HSE06 predicts that orthorhombic tin sulfide SnS (space group Pnma) ((010) biaxial strain, ε = -2.4%) has a computed band gap E_g of 1.09 eV. Experiment gives unstrained SnS (Pnma) a band gap of 1.08 eV (300 K, optical absorption).